Computed values

When a neutral S monovacancy (V_S) in delta-germanium disulfide (32g site at (0.03, 0.01, 0.88), under S-rich conditions) is calculated with r2SCAN+rVV10, the E_form is 1.37 eV. We ran r²SCAN on a neutral Zn monovacancy (V_Zn) in F6MgPdZn (space group P-31c) (zinc-rich environment) and found that its E_form is 6.23 eV. We ran r²SCAN on a neutral C monovacancy (V_C) in C4TaTi3 (space group Cmmm) (under C-rich conditions, 4i site with fractional coordinates 0, 0.25, 0) and found that its E_form is 0.66 eV. We ran r²SCAN on a neutral Pd monovacancy (V_Pd) in GaPd (space group P2_13) (palladium-rich environment) and found that its E_form is 1.70 eV. We ran r²SCAN on a neutral Mn monovacancy (V_Mn) in Co2GeMn (space group Fm-3m) (manganese-rich environment) (remark: ends as Co on Mn's site beside a vacancy of Co) and found that its E_form is 1.62 eV. We ran r²SCAN on a neutral C monovacancy (V_C) in CSY4 (space group P2/m) (carbon-rich environment) and found that its E_form is 1.92 eV. We ran r²SCAN on a neutral Ca monovacancy (V_Ca) in huntite C4CaMg3O12 (calcium-rich environment) and found that its E_form is 10.65 eV. When a neutral Fe monovacancy (V_Fe) in FeHf2Mn3 (space group R-3m) (iron-rich environment) is calculated with r²SCAN, the E_form is 2.18 eV. We ran r²SCAN on a neutral B monovacancy (V_B) in BaAl(BO3)F2 (BABF) (space group P-62c) (boron-rich environment) and found that its E_form is 10.28 eV. When a neutral Ti monovacancy (V_Ti) in Heusler AlCo2Ti (titanium-rich environment) is calculated with r²SCAN (remark: ends as Co on Ti's site beside a vacancy of Co), the E_form is 3.81 eV. When a neutral Co monovacancy (V_Co) in CoGeMg (space group P4/nmm) (cobalt-rich environment) is calculated with r²SCAN, the E_form is 0.73 eV. We ran r²SCAN on a neutral O monovacancy (V_O) in Zn2TiO4 (zinc orthotitanate) (space group P4_322) (under oxygen-rich conditions, 8d position at fractional coordinates 0.02, 0.26, 0.25) and found that its E_form is 4.67 eV. We ran r2SCAN+rVV10 on a neutral S vacancy in Th8Tc3Te4S (space group R-3m) (S-rich) and found that its E_form is 4.61 eV. When a neutral O monovacancy (V_O) in willemite (zinc silicate) (Wyckoff position 18f (0.0, 0.32, 0.75), in the O-rich limit) is calculated with r²SCAN, the E_form is 5.11 eV. When a neutral Sc monovacancy (V_Sc) in GeSc4Te4 (space group C2/m) (under Sc-rich conditions, 4i site with fractional coordinates 0.41, 0, 0.09) is calculated with r2SCAN+rVV10, the E_form is 4.71 eV. When a neutral In vacancy in In4GeSb2Te (space group I-42m) (In-rich) is calculated with r2SCAN+rVV10, the E_form is 2.50 eV.